First-principles data

V2CSi in Pmn21, orthorhombic by r²SCAN+SOC → volume 12 Å3/atom
RePd8 in I4/mmm, tetragonal by PBEsol → volume 14 Å3/atom
AuBiOS in Cmme, orthorhombic by PBEsol → volume 18 Å3/atom
TlGaSSe in R3m by r²SCAN+D3(BJ) → volume 26 Å3/atom
Mg4CuGa in I422, tetragonal by PET-OMat-S (machine-learned potential) → volume 19 Å3/atom
MgAl2SnO6 in P-3m1 by PET-OMat-S+D3(BJ) (machine-learned potential) → volume 12 Å3/atom
ordered InP0.25As0.25Sb0.5 in P-4m2, tetragonal by r²SCAN → volume 31 Å3/atom
GaCl2Br in C2/m, monoclinic, pressure: 6 GPa by PET-OMAD-S+D3(BJ) (machine-learned potential) → volume 22 Å3/atom